Simulation summary

Tl$_{2}$O in R-3m, temperature: 300 by Boltzmann equation in r²SCAN+rVV10 => mean relative phonon linewidth at 300 K (BTE, r2SCAN) 14.29 %
beta′-Mg$_{9}$Si$_{5}$, (10-12) face by DFT (r2SCAN) => surface energy γ 1.0 J/m2
AgSbTeO6 in Pna21 by DFT (r2SCAN) => shear modulus 64.7 GPa, tensile modulus 165 GPa
Be$_{3}$TeS$_{2}$ in Cmc2$_{1}$, (100) face by r²SCAN+rVV10 => surface energy γ 0.6 J/m2
WCoB in Pnma, gap: HSE06, wavelength: 365, period: 100, width: 30, height: 150 by Meep, on PBEsol => wire-grid extinction ratio (ER) at λ = 365 nm 39.3 dB, TM transmittance of the wire-grid polarizer at 365 nm 64 %
Ba4Ca2NdAgHf8O24 in Pmm2 by DFT (r2SCAN) => shear modulus 95 GPa, tensile modulus 240 GPa
Sm$_{2}$GeO$_{5}$ in Pnma by DFT (r2SCAN) (remark: 4f moments left out) => net magnetization 0.0 μ_B/atom
Sc$_{3}$NbN$_{4}$ in Pm-3m by DFT (r2SCAN) => atomic volume 11 Å³ per atom